Computed values

r²SCAN predicts that an O atom (bonded to 1 In, 1 Ga and 2 Zn; 2.62 Å from the defect) at interstitial H (charge +1; as a hydroxyl; nearest metals Ga at 2.4 Å, Zn at 2.6 Å, In at 2.6 Å, Ga at 2.7 Å and Zn at 2.9 Å) in amorphous In-Ga-Zn oxide (In:Ga:Zn = 1:3:2) (remark: such values missed their lab check; a learned potential made the glass) has a NQCC C_Q for ¹⁷O of -2.63 MHz and an asymmetry parameter η of the electric field gradient tensor of 0.79.
HSE06 on r2SCAN geometries gives an O atom (bonded to 2 In and 1 Ga; 3.80 Å from the defect) at interstitial H (charge -1; as H on metal; nearest metals Ga at 1.5 Å, Ga at 2.5 Å, In at 2.6 Å, In at 3.0 Å and In at 3.1 Å) in a-InGaZnO (In:Ga:Zn = 2:2:1) (remark: such values missed their lab check; a learned potential made the glass; usually not the lowest form at this charge; includes a lasting rearrangement of the glass) a NQCC C_Q for ¹⁷O of 5.09 MHz.
HSE06 on r2SCAN geometries gives an O atom (bonded to 4 In; 3.52 Å from the defect) at an O vacancy holding two H (charge 0; as two H on metals; the missing O was bonded to 2 In and 2 Zn; nearest metals In at 1.9 Å, In at 2.2 Å, Zn at 2.3 Å, Zn at 2.3 Å and Ga at 3.4 Å) in InGaZnO4 (amorphous, low density, 5.24 g/cm³) (remark: such values missed their lab check; a learned potential made the glass) a NQCC C_Q for ¹⁷O of -2.34 MHz.
r2SCAN with semicore states gives an O atom (bonded to 2 In and 1 Zn at 1.91 to 2.09 Å) in amorphous In-Ga-Zn oxide (In:Ga:Zn = 2:1:1) (defect-free, quenched sample 7) (remark: such values missed their lab check; a learned potential made the glass) a NQCC C_Q for ¹⁷O of 4.39 MHz.
r²SCAN predicts that an O atom (bonded to 1 In and 3 Zn; 3.29 Å from the defect) at interstitial H (charge -1; as a hydroxyl; nearest metals Zn at 2.4 Å, In at 2.6 Å, In at 2.8 Å, In at 2.9 Å and In at 3.1 Å) in a-InGaZnO (In:Ga:Zn = 5:1:6) (remark: such values missed their lab check; a learned potential made the glass; metals trap two of the electrons, and in HSE06 such forms are almost never as stable as charge +1; includes a lasting rearrangement of the glass) has a NQCC C_Q for ¹⁷O of -1.37 MHz and an asymmetry parameter η of the electric field gradient tensor of 0.81.
r²SCAN gives an O atom (bonded to 2 In and 1 Ga; 1.62 Å from the defect) at interstitial H (charge -1; as a hydroxyl; nearest metals In at 2.4 Å, In at 2.5 Å, In at 2.6 Å, Ga at 2.9 Å and In at 2.9 Å) in a-In-Ga-O (cation ratio In:Ga = 3:1) (remark: such values missed their lab check; a learned potential made the glass; it may ionize in a larger cell; metals trap two of the electrons, and in HSE06 such forms are almost never as stable as charge +1) a NQCC C_Q for ¹⁷O of 3.90 MHz and an asymmetry parameter η of the electric field gradient tensor of 0.29.
LAK on r2SCAN geometries predicts that an O atom (bonded to 4 In; 3.25 Å from the defect) at interstitial H (charge -1; as a hydroxyl; nearest metals In at 2.6 Å, In at 2.6 Å, In at 2.8 Å, In at 2.9 Å and In at 3.0 Å) in a-InGaZnO (In:Ga:Zn = 10:1:1) (remark: such values missed their lab check; a learned potential made the glass; it may ionize in a larger cell; metals trap two of the electrons, and in HSE06 such forms are almost never as stable as charge +1; includes a lasting rearrangement of the glass) has a NQCC C_Q for ¹⁷O of -1.48 MHz.
r²SCAN predicts that an O atom (bonded to 1 In and 2 Zn; 3.00 Å from the defect) at interstitial H (charge -1; as a hydroxyl; nearest metals In at 2.6 Å, In at 2.7 Å, In at 3.0 Å, Zn at 3.0 Å and In at 3.2 Å) in a-InGaZnO (In:Ga:Zn = 4:2:3) (remark: such values missed their lab check; a learned potential made the glass; metals trap two of the electrons, and in HSE06 such forms are almost never as stable as charge +1) has a NQCC C_Q for ¹⁷O of 4.16 MHz and an asymmetry parameter η of the electric field gradient tensor of 0.70.
LAK on r2SCAN geometries predicts that an O atom (bonded to 3 In; 3.47 Å from the defect) at interstitial H (charge +1; as a hydroxyl; nearest metals In at 2.6 Å, In at 2.7 Å, In at 2.8 Å, In at 2.9 Å and In at 3.1 Å) in amorphous In2O3 (remark: such values missed their lab check; a learned potential made the glass) has a NQCC C_Q for ¹⁷O of 2.55 MHz.
LAK on r2SCAN geometries predicts that an O atom (bonded to 1 In and 3 Zn; 3.50 Å from the defect) at an O vacancy holding one H (charge -1; as H on metal; the missing O was bonded to 1 In, 1 Ga and 2 Zn; nearest metals Zn at 2.0 Å, Ga at 2.0 Å, In at 2.1 Å, Zn at 2.3 Å and Zn at 3.4 Å) in a-InGaZnO (In:Ga:Zn = 1:1:2) (remark: such values missed their lab check; a learned potential made the glass; it may ionize in a larger cell; metals trap two of the electrons, and in HSE06 such forms are almost never as stable as charge +1) has a NQCC C_Q for ¹⁷O of 1.40 MHz.
LAK on r2SCAN geometries gives an O atom (bonded to 3 Ga at 1.83 to 1.89 Å) in amorphous In-Ga oxide (In:Ga = 1:2) (defect-free, quenched sample 2) (remark: such values missed their lab check; a learned potential made the glass) a NQCC C_Q for ¹⁷O of 5.10 MHz.
r²SCAN gives an O atom (neighbours Ga at 1.84 Å (which has 4 O), Ga at 1.86 Å (4 O), Ga at 1.94 Å (3 O); 3.18 Å from the defect) at an O vacancy (charge 0; the missing O was bonded to 2 Ga and 1 Zn; nearest metals Zn at 1.6 Å, Ga at 1.6 Å, Ga at 2.7 Å, Zn at 3.7 Å and Ga at 3.7 Å) in a-Ga-Zn-O (cation ratio Ga:Zn = 1:1) (remark: such values missed their lab check; a learned potential made the glass) a NQCC C_Q for ¹⁷O of 5.07 MHz and an asymmetry parameter η of the electric field gradient tensor of 0.35.
r²SCAN predicts that an O atom (bonded to 4 In; 3.42 Å from the defect) at an O vacancy holding one H (charge +1; as H on metal; the missing O was bonded to 2 In, 1 Ga and 1 Zn; nearest metals Zn at 1.9 Å, In at 2.2 Å, Ga at 2.4 Å, In at 2.6 Å and Zn at 3.1 Å) in a-InGaZnO (In:Ga:Zn = 2:1:2) (remark: such values missed their lab check; a learned potential made the glass) has a NQCC C_Q for ¹⁷O of -0.54 MHz and an asymmetry parameter η of the electric field gradient tensor of 0.13.
HSE06 on r2SCAN geometries gives an O atom (bonded to 2 In and 2 Zn at 1.90 to 2.21 Å) in a-In-Zn-O (cation ratio In:Zn = 1:1) (pristine, quenched model 4) (remark: such values missed their lab check; a learned potential made the glass) a NQCC C_Q for ¹⁷O of -0.86 MHz.
HSE06 on r2SCAN geometries gives an O atom (bonded to 2 In and 2 Zn; 3.86 Å from the defect) at an O vacancy (charge 0; the missing O was bonded to 4 Zn; nearest metals Zn at 1.7 Å, Zn at 1.9 Å, Zn at 1.9 Å, Zn at 3.0 Å and In at 3.4 Å) in a-InGaZnO (In:Ga:Zn = 1:1:4) (remark: such values missed their lab check; a learned potential made the glass) a NQCC C_Q for ¹⁷O of -3.01 MHz.
HSE06 on r2SCAN geometries predicts that an O atom (bonded to 3 Ga at 1.85 to 2.08 Å) in amorphous Ga2O3 (pristine, quenched model 1) (remark: such values missed their lab check; a learned potential made the glass) has a NQCC C_Q for ¹⁷O of 4.46 MHz.
LAK on r2SCAN geometries predicts that an O atom (bonded to 1 In, 2 Ga and 1 Zn at 1.89 to 2.56 Å) in amorphous In-Ga-Zn oxide (In:Ga:Zn = 3:2:1) (defect-free, quenched sample 1) (remark: such values missed their lab check; a learned potential made the glass) has a NQCC C_Q for ¹⁷O of 4.34 MHz.
LAK on r2SCAN geometries gives an O atom (bonded to 3 In; to 3 In and 1 Zn without the defect; 3.02 Å from the defect) at interstitial H (charge -1; as a hydroxyl; nearest metals Zn at 2.4 Å, Zn at 2.5 Å, In at 2.5 Å, In at 2.9 Å and In at 3.3 Å) in a-InGaZnO (In:Ga:Zn = 5:1:3) (remark: such values missed their lab check; a learned potential made the glass; it may ionize in a larger cell; metals trap two of the electrons, and in HSE06 such forms are almost never as stable as charge +1; includes a lasting rearrangement of the glass) a NQCC C_Q for ¹⁷O of 4.22 MHz.
r²SCAN predicts that an O atom (bonded to 2 In and 1 Zn at 2.01 to 2.14 Å) in a-InGaZnO (In:Ga:Zn = 3:1:2) (pristine, quenched model 7) (remark: such values missed their lab check; a learned potential made the glass; the sign means little, as η is near 1) has a NQCC C_Q for ¹⁷O of -3.18 MHz and an asymmetry parameter η of the electric field gradient tensor of 1.
LAK on r2SCAN geometries predicts that an O atom (neighbours Ga at 1.86 Å (which has 4 O), Ga at 1.88 Å (4 O), Zn at 1.99 Å (3 O); 2.93 Å from the defect) at an O vacancy holding one H (charge +1; as H on metal; the missing O was bonded to 1 In and 2 Ga; nearest metals Zn at 2.0 Å, In at 2.3 Å, Ga at 2.7 Å, Ga at 3.1 Å and Ga at 3.4 Å) in amorphous In-Ga-Zn oxide (In:Ga:Zn = 1:4:1) (remark: such values missed their lab check; a learned potential made the glass; includes a lasting rearrangement of the glass) has a NQCC C_Q for ¹⁷O of 4.26 MHz and an asymmetry parameter η of the electric field gradient tensor of 0.32.
r²SCAN predicts that an O atom (bonded to 4 In; to 3 In without the defect; 3.99 Å from the defect) at interstitial H (charge -1; as H on metal; nearest metals In at 1.8 Å, In at 2.1 Å, Ga at 2.9 Å, In at 3.0 Å and Ga at 3.4 Å) in a-InGaZnO (In:Ga:Zn = 2:3:1) (remark: such values missed their lab check; a learned potential made the glass; usually not the lowest form at this charge; the sign means little, as η is near 1) has a NQCC C_Q for ¹⁷O of -2.78 MHz and an asymmetry parameter η of the electric field gradient tensor of 0.97.
HSE06 on r2SCAN geometries gives an O atom (bonded to 2 In and 2 Ga; 3.87 Å from the defect) at interstitial H (charge +1; as a hydroxyl; nearest metals Ga at 2.5 Å, Ga at 2.5 Å, In at 2.6 Å, Ga at 2.9 Å and Ga at 3.3 Å) in amorphous In-Ga-Zn oxide (In:Ga:Zn = 1:2:1) (remark: such values missed their lab check; a learned potential made the glass) a NQCC C_Q for ¹⁷O of 3.24 MHz.
LAK on r2SCAN geometries gives an O atom (bonded to 2 In, 1 Ga and 1 Zn; 2.54 Å from the defect) at an O vacancy holding one H (charge +1; as H on metal; the missing O was bonded to 2 In, 1 Ga and 1 Zn; nearest metals Ga at 2.0 Å, Zn at 2.2 Å, In at 2.4 Å, In at 2.6 Å and In at 2.8 Å) in a-InGaZnO (In:Ga:Zn = 4:1:1) (remark: such values missed their lab check; a learned potential made the glass) a NQCC C_Q for ¹⁷O of 2.39 MHz.
HSE06 on r2SCAN geometries predicts that an O atom (bonded to 1 In and 3 Zn; 3.61 Å from the defect) at an O vacancy holding two H (charge +2; as one H on metal and a hydroxyl; the missing O was bonded to 1 In and 3 Zn; nearest metals Zn at 1.9 Å, Zn at 1.9 Å, In at 2.4 Å, Zn at 2.5 Å and Zn at 3.0 Å) in a-In-Zn-O (cation ratio In:Zn = 1:3) (remark: such values missed their lab check; a learned potential made the glass) has a NQCC C_Q for ¹⁷O of -1.85 MHz.